Computed values

## a bilayer of α-In2Se3-type Ga2Te3 (fourfold side up) on α-In2Se3-type Ga2Te3 (fourfold side down) in AbBcA BaCcB stacking, sites lettered from the bottom, anions in capitals
rev-vdW-DF2 with spin-orbit coupling results
remark: not checked against measurements; rough, as the gap is nearly or fully closed; a layer's own planes slip at some shifts, so it may keep its form only by symmetry
mean electrostatic potential at the upper layer's atoms minus the lower's: 6.1 mV

## α-cristobalite SiO2(101) with a single-silanol density of 4.9 nm⁻², band of the O-H stretch of hydrogen-bonded OH bonded to Si (one mode per cell) at the reacting site after the step O-Ru(C5H5)* + H2O + H2O → O-Ru(OH)* + CpH + H2O (earlier: RuCp2 binds at O-H and loses Cp as CpH), A_cell = 1.6 nm²
rev-vdW-DF2 results
remark: not checked against measurements; the product may have lower forms
infrared intensity (per cell, field normal to the surface): 140 km/mol

## gaseous GeMe2, name: dimethylgermanium
binary-encounter-Bethe (BEB) theory on G0W0 levels//ωB97X-D3(BJ) results
remark: not checked against measurements; a structure keeps a stray imaginary mode
electron energy at the peak of the ionization cross section: 62 eV

## the reaction Ir(hfac)(CO)2* → Ir(CO)2* + hfac* on Ir(111) precovered with 4.3 C2H5 per nm², 1.61 nm² cell, hfac: hexafluoroacetylacetonate
rev-vdW-DF2 results
remark: this method missed its lab check on clean surfaces' barriers; the barrier may be too high, as the path starts above the reactants' lowest state
activation barrier from the adsorbed reactant: 2.05 eV

## lone In ad-atom on W(100)
RPBE results
remark: the same calculation in r2SCAN+rVV10 missed its lab check on barriers
hopping diffusion barrier in the easiest direction: 0.606 eV
hopping diffusion barrier in the second easiest direction: 0.886 eV
barrier for exchange with a surface atom: 1.501 eV

## amorphous Ga-Zn-O with Ga:Zn = 5:1, 12 O atoms (those within 4 Å of the defect) at an O vacancy holding one H (charge -1; as H on metal; the missing O was bonded to 3 Ga; nearest metals Ga at 1.6 Å, Ga at 2.1 Å, Ga at 2.2 Å, Zn at 3.2 Å and Ga at 3.6 Å)
r²SCAN results
remark: not checked against measurements; a learned potential made the glass; metals trap two of the electrons; without the cell's charged background, about 0.2 eV higher per unit of positive charge
mean initial-state O 1s binding-energy shift (relative to the same atoms without the defect): -0.13 eV

## pristine Co(0001), F atom (bonded to W, and to 2 Co of the surface) of intact adsorbed WF6, surface concentration Γ = 1.19 nm⁻²
r²SCAN ΔSCF on r²SCAN+rVV10 geometries results
remark: its lab check passed, but had no case like this; partly dissociated, with a bond stretched by over 18%
core-level F 1s binding energy (from the Fermi level, calibrated to one measured line): 683.73 eV

## θ-Al2O3 (space group C2/m), Hf_Al–F_O complex, lowest-energy structure taken separately for each charge
HSE06 results
remark: the supercell may bias an open shell's anisotropy; not checked against measurements
transition level above the valence band top at a hydrostatic volume change of -1.5% (-1/-2): 6.109 eV
transition level above the valence band top at a hydrostatic volume change of +1.5% (-1/-2): 6.028 eV
transition level above the valence band top at -2% biaxial strain in the (001) plane (-1/-2): 6.122 eV
transition level above the valence band top at +2% biaxial strain in the (001) plane (-1/-2): 6.016 eV
transition level above the valence band top at -1% strain under uniaxial stress along [100] (-1/-2): 6.101 eV
transition level above the valence band top at +1% strain under uniaxial stress along [100] (-1/-2): 6.038 eV

## Ca/Si co-substituted wurtzite AlN with cation-site fractions of 16.7% Ca and 16.7% Si, (0001) film, 0% biaxial strain, one Al32Ca8Si8N48 SQS, lowest-barrier unconstrained switching path found, 48 f.u.
r²SCAN+rVV10 results
volume per cation site (at the transition state): 22.52 Å³
c/a ratio (at the transition state): 1.617
calculated band gap (at the transition state): 2.8 eV

## zinc blende GaN doped with 4.17% Dy on the cation sites, fully relaxed, single Ga46Dy2N48 SQS
HSE06 on r²SCAN+rVV10 geometries results
remark: not checked against measurements; 4f levels left out
highest filled level relative to the wurtzite phase's (aligned at the anions): 0.01 eV
lowest empty level relative to the wurtzite phase's (aligned at the anions): -0.18 eV

## bare Ta(110), C atom (in CH3Ga; bonded to 3 H and Ga) of reacted GaMe3 (split into CH3Ga (on Ta) and 2 × CH3 (on Ta)), coverage 0.81 per nm²
r²SCAN ΔSCF on r²SCAN+rVV10 geometries results
remark: not checked against measurements; other products may be lower
initial-state part of the C 1s shift (relative to C bonded to 3 H and Ga in gaseous GaMe3, after adding the adsorbate-free surface's work function): 1.14 eV

## amorphous In-Zn oxide (In:Zn = 1:3), O atom (neighbours Zn at 1.96 Å (which has 4 O), Zn at 2.05 Å (4 O), Zn at 2.09 Å (4 O), In at 2.16 Å (6 O)), defect-free, quenched sample 6, 1 eV broadening, energy scale calibrated to ZnO's measured peak
r²SCAN with a full core hole results
remark: not checked against measurements; a learned potential made the glass
peak cross-section of the O K-edge absorption (1st of 3 peaks): 1.14 Mb
peak cross-section of the O K-edge absorption (2nd of 3 peaks): 0.57 Mb
peak cross-section of the O K-edge absorption (3rd of 3 peaks): 0.52 Mb

## h-BN (space group P63/mmc), Be_B–Be_B complex, at the measured lattice, charge 0, spin 1, about C1 symmetry, nucleus: N with 2 B at 1.42 to 1.43 Å and 1 Be at 1.60 Å, 2.54 Å from the atom with the most spin
HSE06 results
principal ¹⁴N hyperfine value (smallest in size): 4.89 MHz
principal ¹⁴N hyperfine value (middle in size): 5.22 MHz
principal ¹⁴N hyperfine value (largest in size): 16.9 MHz
core-polarization part of the isotropic ¹⁴N hyperfine coupling: -3.96 MHz

## short-circuited RuAl(110)/Hf0.5Zr0.5O2(001)/RuAl(110) capacitor with a ferroelectric Pca2_1 film, 8-cation-plane ordered film, CsCl-type RuAl strained to the film lattice, abrupt single-domain model, cubic fluorite as the zero of polarization, 1/2 H added for every outermost cation at the top interface, P directed toward it
RPBE on r²SCAN+rVV10 geometries results
remark: the same calculation in HSE06 missed its lab check
electron barrier (interface that the polarization points away from): 1.45 eV
electron barrier (interface that the polarization points toward): 1.73 eV
hole barrier (interface that the polarization points away from): 2.71 eV
hole barrier (interface that the polarization points toward): 2.43 eV

## wet-etch step in which aqueous OH⁻ breaks the In-N bond of the InN cluster model In(NH2)2(NH3)-NHIn(NH2)2(NH3), hydrolysis in 1 M etchant with 3 extra explicit solvent waters
ωB97M-V/SMD//B3LYP-D4 results
remark: this method missed its lab check; the metal has fewer neighbors than in many solids, so may react far more easily than its film; the metal may hold too few waters; ωB97M-V's barriers on metals are below measured ones; forms with a further bridge, which can be much lower, were left out
gas-phase electronic part of the Gibbs energy barrier at 25 °C: 22.2 kJ/mol
continuum solvation part of the Gibbs energy barrier at 25 °C: 16.6 kJ/mol
zero-point part of the Gibbs energy barrier at 25 °C: 1.4 kJ/mol
thermal enthalpy part of the Gibbs energy barrier at 25 °C: -3.7 kJ/mol
entropic (-TΔS) part of the Gibbs energy barrier at 25 °C: 7.8 kJ/mol

## tetragonal rutile SnO2, Ag_Sn defect, charge -1, spin 1, about D2h symmetry, nucleus: Sn with 6 O at 2.02 to 2.08 Å, 3.19 Å from the atom with the most spin, mean of 2 alike
HSE06 results
remark: the isotropic part lacks core polarization
principal ¹¹⁹Sn hyperfine value (smallest in size): 100 MHz
principal ¹¹⁹Sn hyperfine value (middle in size): 106 MHz
principal ¹¹⁹Sn hyperfine value (largest in size): 107 MHz

## zinc-blende CdTe (space group F-43m), Nb on Cd's site, net spin 1 μB at charge +2 and 2 μB at charge +1
HISS results
mass-weighted displacement ΔQ between the charge states (+2/+1): 3.24 amu^½ Å
largest displacement of an atom between the charge states (+2/+1): 0.09 Å

## bare GaN(10-10), etch step SOCl2(g) → Cl (on 1 Ga) + SOCl (on 1 Ga and 1 N) (SOCl2 breaking its S-Cl bond), 0.99 nm² cell
HSE06-D3(BJ)//r²SCAN+rVV10 results
remark: not checked against measurements
adsorption energy before reaction (negative if bound): -0.71 eV

## RuSi (space group Pm-3m), Be_Ru defect
RPBE on r²SCAN geometries results
remark: not checked against measurements
solution energy (against bulk Be and bulk Ru): 2.69 eV

## combined attack of H3PO4(aq) and H3O⁺(aq) that cleaves the Si–N bond in silicon nitride modeled as the cluster Si(NHSiH3)2(NH2)-NHSiH3, explicit solvation by 3 extra waters, 1 molar etchant in preassociated form, associative channel
ωB97M-V/SMD//B3LYP-D4 results
remark: this method missed its lab check
electronic energy of the reactant complex relative to the separated reactants: -97.8 kJ/mol
electronic energy of the first transition state relative to the separated reactants (Si-O forms): -84.8 kJ/mol
electronic energy of the first intermediate relative to the separated reactants (adduct): -110.5 kJ/mol
electronic energy of the second transition state relative to the separated reactants (H transfer): -108.4 kJ/mol
electronic energy of the second intermediate relative to the separated reactants (adduct): -136.9 kJ/mol
electronic energy of the third transition state relative to the separated reactants (Si-N breaks): -119.9 kJ/mol

## amorphous In-Zn-O with In:Zn = 1:5, O atom (bonded to 4 Zn; 2.74 Å from the defect) at interstitial H (charge -1; as H on metal; nearest metals Zn at 1.6 Å, Zn at 1.9 Å, Zn at 2.1 Å, Zn at 3.0 Å and Zn at 3.1 Å)
HSE06 on r²SCAN geometries results
remark: such values missed their lab check; a learned potential made the glass; usually not the lowest form at this charge; the sign means little, as η is near 1
quadrupole coupling C_Q of ¹⁷O: 1.21 MHz

## zircon-type HfSiO4, vacancy-assisted diffusion of substitutional Cl on O sites, path: the lowest for long-range travel, charge +1
DD-r²SCAN results
remark: not checked against measurements
migration barrier: 4.54 eV
migration volume (positive if pressure raises the barrier): -0.4 Å³
slope of the migration barrier with tensile biaxial strain in the (001) plane: -32 meV/%
slope of the migration barrier with tensile strain under uniaxial stress along [100] (minimum over orientations): -151 meV/%
slope of the migration barrier with tensile strain under uniaxial stress along [100] (maximum over orientations): 121 meV/%

## diffusion of the pair of substitutional F and a vacancy on N sites along the (10-12) twin boundary in WC-type TaN
GGA-PBEsol results
remark: not checked against measurements
segregation energy from the same defect in bulk TaN (negative if bound): -4.94 eV

## reaction of adsorbed MoCl5 with adsorbed Si to give adsorbed MoCl4 and adsorbed SiCl on Mo(321) pre-covered with 5.4 Si atoms per nm², lateral cell area: 1.11 nm²
optB88-vdW//rev-vdW-DF2 results
remark: the same calculation in rev-vdW-DF2 missed its lab check on clean surfaces' barriers; an adsorbed state may be short-lived; it may split as it lands; a lower minimum lies just before the saddle; the top lies below the separated reactants or products
activation barrier from the separately adsorbed reactants: -0.05 eV